DFT results

harmonic transition-state theory on rev-vdW-DF2 run on the reaction RhH(CO)* → Rh(CO)* + H* on Rh(111) (remark: this method missed its lab check on barriers; a ligand is bound by another atom than usual) finished: log10(kf/s⁻¹) at 200 °C = 11.4, log10(kf/s⁻¹) at 300 °C = 11.8, log10(kf/s⁻¹) at 400 °C = 12.1
harmonic transition-state theory on optB88-vdW//rev-vdW-DF2 run on reaction Ru(acac)2(CO)2* → Ru(acac)2(CO)* + CO* on Ru(10-15), acac: acetylacetonate (remark: the same calculation in rev-vdW-DF2 missed its lab check on barriers; no saddle, as the path falls straight to the products) finished: log10(kf/s⁻¹) at 200 °C = 13.0, log10(kf/s⁻¹) at 300 °C = 13.1, log10(kf/s⁻¹) at 400 °C = 13.1, log10 kb (s⁻¹ per site, unit coverages) at 300 °C = -8.1, log10 of the reaction probability per gas-surface collision at 300 °C = 0.0
harmonic transition-state theory on rev-vdW-DF2 run on surface reaction TiCl₄_ad → TiCl₃_ad + Cl_ad on Al-terminated Al₃Ti(110) in the presence of 17.1 coadsorbed H per nm², 1.4 nm² cell (remark: this method missed its lab check on clean surfaces' barriers; an adsorbed state may be short-lived; the search may have missed a lower arrangement of the layer; may be too fast, as any rise to the separated fragments isn't counted) finished: log10(kf/s⁻¹) at 200 °C = 10.8, log10(kf/s⁻¹) at 300 °C = 11.0, log10(kf/s⁻¹) at 400 °C = 11.1
harmonic transition-state theory on r2SCAN+rVV10//rev-vdW-DF2 run on surface reaction NH₃_ads + Cl_ads → NH₂_ads + HCl_ads on Al-terminated NiAl(100) (remark: the same calculation in rev-vdW-DF2 missed its lab check on barriers; a lower minimum lies just before the saddle; a reactant or product has no intact minimum) finished: log10 of the forward rate constant in s⁻¹ at 200 °C, per site at unit coverages = -6.2, log10 of the forward rate constant in s⁻¹ at 300 °C, per site at unit coverages = -3.0, log10 of the forward rate constant in s⁻¹ at 400 °C, per site at unit coverages = -0.8